First-principles data

Au2CdSiS3Te (Cm); CAM-B3LYP; calculated VBM–CBM gap 3.22 eV
Au2SnBi (P3m1); optB88-vdW; calculated VBM–CBM gap 0.00 eV
Mn4FePtPd4 (P4mm); HISS (remark: not the ground state); calculated VBM–CBM gap 0.00 eV
Ba2Li6In (P-3m1), +3% uniaxial strain along [0001], other dimensions held; HSE06; calculated VBM–CBM gap 0.00 eV